Computed values

Q: What does DFT (PBEsol) give for tetragonal LaRu2Ge2(100) (space group No. 139) (4.3 Å thick film)?
A: The electronic DOS in a window of about ±0.2 eV centered on the Fermi energy is 1.039 states/eV per atom.

Task: estimate the HISS result for a (001)-cut slab of FeCoNi (thickness: approx. 11 Å, indexing: ordered cell, substitution: Mn for outermost Fe) (remark: doubtful: the cells may be in different spin or electronic states, so their differences needn't come from the stated change).
Answer: electronic DOS in a window of about ±0.2 eV centered on the Fermi energy 0.199 states/eV per atom and spin polarization near E_F -7.73 %

Task: estimate the HSE06 hybrid DFT result for tetragonal Zr8Cu(001) (space group No. 139) (8.4 Å thick film).
Answer: electronic DOS in a window of about ±0.2 eV centered on the Fermi energy 0.629 states/eV per atom

Task: estimate the r2SCAN meta-GGA result for orthorhombic ZrTiPt2Si2(010) (space group No. 26) (14.9 Å thick film).
Answer: electronic DOS in a window of about ±0.2 eV centered on the Fermi energy 0.540 states/eV per atom

Task: estimate the HSE06 hybrid DFT result for hexagonal Co3Ni (space group No. 194) (remark: doubtful: the cells may be in different spin or electronic states, so their differences needn't come from the stated change).
Answer: electronic DOS in a window of about ±0.2 eV centered on the Fermi energy 0.369 states/eV per atom, spin polarization near E_F -50.29 % and maximum spin magnetic moment on a single atom 2.037 μ_B

Q: What does HSE06 hybrid DFT give for LaPdIn (space group P-62m)?
A: The electronic DOS in a window of about ±0.2 eV centered on the Fermi energy is 0.673 states/eV per atom.

Q: What does v2-sregTM give for trigonal Ba2MgSn6(11-20) (space group No. 164) (13.9 Å thick film)?
A: The electronic DOS in a window of about ±0.2 eV centered on the Fermi energy is 0.428 states/eV per atom.

Q: What does DFT (PBEsol) give for rhombohedral Pd2NiGe4(11-20) (space group No. 166) (3.9 Å thick film)?
A: The electronic DOS in a window of about ±0.2 eV centered on the Fermi energy is 0.451 states/eV per atom.